{"compound": "Sc6AsN5", "space_group": "P31m", "system": "+1% biaxial strain in the (0001) plane", "method": "DFT (PBEsol)", "strain energy [meV atom⁻¹]": 0.806, "mean in-plane stress σ∥ (positive = tensile) [GPa]": 0.778}
{"compound": "GaSSeTl", "space_group": "P3m1, no. 156", "method": "r²SCAN+D3(BJ)", "remark": "without LO-TO splitting", "top zone-centre optical mode [cm-1]": 289}
{"compound": "Ba2Sc2O5", "space_group": "P4/mmm", "method": "mBEEF", "hole conductivity effective mass (directional harmonic mean) [m₀]": 1.276}
{"compound": "B19 IrW", "system": "+2.4% strain applied along the [001] axis", "method": "r2SCAN meta-GGA", "remark": "doubtful", "avg. Fermi velocity vF [10⁵ m/s]": 5.336}
{"compound": "LiO2Br", "space_group": "P42/ncm", "system": "-1.2% biaxial strain in the (001) plane", "method": "r²SCAN+D3(BJ)", "cell volume per atom [Å^3/atom]": 13.7}
{"compound": "Ba₂O₂Se₂Zr", "space_group": "I4/mmm, no. 139", "system": "at the lattice parameters of Sr₂ZrO₂Se₂", "method": "HSE06 hybrid DFT", "computed minimum direct band gap [eV]": 2.360, "Voigt–Reuss–Hill shear modulus [GPa]": 52.17, "Young's modulus (Voigt–Reuss–Hill average) [GPa]": 134.0, "single-crystal elastic constant C11 [GPa]": 228.8, "single-crystal elastic constant C12 [GPa]": 121.9, "single-crystal elastic constant C13 [GPa]": 37.46}
{"compound": "rubidium iron gallium fluoride RbFeGaF₆", "space_group": "P312, no. 149", "method": "rSCAN", "remark": "doubtful: it includes the strain energy of another functional's geometry", "heat of formation [eV atom⁻¹]": -2.77}
{"compound": "Sc2TiN3", "space_group": "Cmmm", "method": "r²SCAN+D3(BJ)", "cell volume per atom [Å^3/atom]": 10.5}
{"compound": "NiCo intermetallic", "space_group": "Pmma, no. 51", "system": "under 9 GPa pressure", "method": "DFT (PBEsol)", "electronic density of states near the Fermi level (within about 0.4 eV) [states/eV per atom]": 1.064, "spin polarization near the Fermi level [%]": -69.64, "largest on-site spin moment [μB]": 1.659, "experiment": "NiCo (Fm-3m) at ambient pressure: ordered moment = 1.8 μB (for Co, neutron diffraction)"}
{"compound": "Mn₂S₂SeSn", "space_group": "C2/m, no. 12", "method": "PET-OMat-S (machine-learned potential)", "remark": "not the ground state; without LO-TO splitting", "top zone-centre optical mode [cm-1]": 330}
{"compound": "AlGeHSr", "space_group": "P3m1, no. 156", "method": "DFT (PBEsol)", "lowest optical-branch frequency at the BZ center (negative for an imaginary mode) [cm-1]": 119.4}
{"compound": "cubic cesium lead tribromide", "space_group": "Pm3̄m, no. 221", "method": "QSGW", "computed minimum direct band gap [eV]": 3.351}